| formula | space group | system | method | remark | result |
|---|---|---|---|---|---|
| α-Al2O3 | R-3c | Au on Al's site, charge -1, spin 1/2, about C1 symmetry | PBEsol on HSE06 geometries | - | net spin on all the Al atoms 0.00 electrons; net spin on all the Au atoms 0.51 electrons; net spin on all the O atoms 0.49 electrons |
| wurtzite AlN | - | Be<sub>Al</sub>-Y<sub>Al</sub>, charge 0, spin 1/2, about C1 symmetry | HSE06 | - | net spin on all the Al atoms 0.01 electrons; net spin on all the Be atoms -0.01 electrons; net spin on all the N atoms 0.94 electrons; net spin on all the Y atoms 0.06 electrons |
| diamond (C) | - | Al<sub>C</sub>-Be<sub>C</sub>, charge +1, spin 1, about C3v symmetry | HSE06 | - | net spin on all the Al atoms 0.09 electrons; net spin on all the Be atoms 0.02 electrons; net spin on all the C atoms 1.89 electrons |
| HfO2 | Pca21 | Al on Hf's site next to N on O's site, charge +1, spin 1/2, on the O site with 3 Hf at a mean 2.10 Å, about C1 symmetry | r²SCAN on HSE06 geometries | the electron may be partly the host's own | net spin on all the Al atoms -0.01 electrons; net spin on all the Hf atoms 0.01 electrons; net spin on all the N atoms 0.80 electrons; net spin on all the O atoms 0.20 electrons |
| hafnon (HfSiO<sub>4</sub>) | - | Al<sub>Si</sub>-P<sub>Si</sub>, charge +1, spin 1/2, about Cs symmetry | DD-PBE0 on HSE06 geometries | - | net spin on all the Al atoms -0.01 electrons; net spin on all the Hf atoms -0.02 electrons; net spin on all the O atoms 1.02 electrons; net spin on all the P atoms 0.00 electrons; net spin on all the Si atoms 0.00 electrons |
| HfZrO<sub>4</sub> | Pc | Al<sub>Zr</sub>-W<sub>Hf</sub>, polar orthorhombic phase, Hf and Zr in alternate (001) planes, charge +2, spin 1/2, about C1 symmetry | HSE06 | - | net spin on all the Al atoms -0.01 electrons; net spin on all the Hf atoms -0.01 electrons; net spin on all the O atoms 1.03 electrons; net spin on all the W atoms 0.00 electrons; net spin on all the Zr atoms -0.01 electrons |
| alpha-quartz SiO2 | P3221 | Al on Si's site next to Sn on Si's site, charge +1, spin 1, about C1 symmetry | PBEsol on HSE06 geometries | HSE06, which gave the structure, may spread the hole too far | net spin on all the Al atoms -0.01 electrons; net spin on all the O atoms 2.04 electrons; net spin on all the Si atoms -0.02 electrons; net spin on all the Sn atoms -0.01 electrons |
| monoclinic ZrO<sub>2</sub> | - | Al<sub>Zr</sub>-V<sub>O</sub>, charge +2, spin 1/2, on the O site with 3 Zr at a mean 2.09 Å, about C1 symmetry | r²SCAN on HSE06 geometries | - | net spin on all the Al atoms -0.01 electrons; net spin on all the O atoms 1.02 electrons; net spin on all the Zr atoms -0.01 electrons |
| monoclinic Ga<sub>2</sub>O<sub>3</sub> | - | Al<sub>Ga</sub>-Mg<sub>Ga</sub>, charge +1, spin 1, on the Ga site with 6 O at a mean 2.00 Å and the Ga site with 6 O at a mean 2.00 Å, about C1 symmetry | r²SCAN on HSE06 geometries | - | net spin on all the Al atoms -0.01 electrons; net spin on all the Ga atoms -0.03 electrons; net spin on all the Mg atoms -0.01 electrons; net spin on all the O atoms 2.05 electrons |
| quartz-type GeO<sub>2</sub> | - | Al<sub>Ge</sub>-N<sub>O</sub>, charge +1, spin 1/2, about C1 symmetry | HSE06 | - | net spin on all the Al atoms 0.00 electrons; net spin on all the Ge atoms 0.01 electrons; net spin on all the N atoms 0.67 electrons; net spin on all the O atoms 0.33 electrons |